{"formula": "monoclinic hafnium oxide", "case": "O-site N complexed with Hf-site Al, charge +3, at a 3-fold site of O, C1 symmetry, local vibrational mode: the 2nd highest of 2, an asymmetric O-N-O stretch", "xc": "PBEsol at r2SCAN's lattice", "remark": "its lab check passed, but had no case like this", "harmonic wavenumber ν̃ [cm^-1]": 980}
{"formula": "the reaction Al(N(CH3)2)I2* → AlI2* + N(CH3)2* on Al-terminated θ-CuAl2(001)", "xc": "optB88-vdW//rev-vdW-DF2", "remark": "the same calculation in rev-vdW-DF2 missed its lab check", "activation energy (Ea) relative to the adsorbed reactant state [eV]": 0.88, "saddle-point energy with respect to the gaseous reactant [eV]": -1.62}